Simulation summary

1. N occupying the oxygen site in amorphous 2:1:3 In-Ga-Zn oxide, O site originally coordinated by Ga (1.78 Å) and two Zn (1.88 and 1.97 Å): HISS (remark: a learned potential made the glass; not checked against measurements, and a related check on crystals missed; a single hole may be bound too weakly; one site in one model) effective correlation energy U 0.83 eV